Simulation summary

Calculations on a (101) slab of GaZnZr₄ (space group P4/mcc) (d_slab = 6.1 Å) with PBEsol yield a vacuum work function of 3.71 eV.
Calculations on a neutral vacant selenium site (VSe) (next to 1 Sn and 2 Ti) in a sheet of Sn₂Ti₂ZrSe₁₀ (supercell of 30 atoms) with HSE06 (remark: doubtful: the run may have ended in a false, metastable or unconverged electronic or spin state) yield a vacuum work function of 5.16 eV.
Calculations on a (0001) film of Pt2AuSn4 (about 9 Å thick (on the ordered crystal's own axes), with Al for the outermost Sn) with WC yield a vacuum work function of 4.56 eV.
Calculations on a (100)-oriented slab of MoW₂Nb₂Ta (≈10-Å-thick layer with the outermost Mo substituted by Co, indices in the ordered crystal's lattice basis) with EV93 (remark: doubtful) yield a vacuum work function of 3.25 eV.
Calculations on a (001) slab of TiHf₄N₄ (space group I4/m) (d_slab = 9.0 Å) with WC yield a vacuum work function of 2.47 eV.
With PBEsol, we obtain for a (100) slab of Ga₃RhCa (space group I4mm) (d_slab = 6.3 Å) a vacuum work function of 3.90 eV.
Calculations on a (110) slab of OsSi₂ (osmium disilicide) (space group Cmce) (d_slab = 9.5 Å) with TM (remark: doubtful) yield a vacuum work function of 4.84 eV.
Calculations on a (101̄0) slab of AlGa₂Pd₄Ca (space group R3̄m) (d_slab = 6.2 Å) with r2SCAN yield a vacuum work function of 3.92 eV.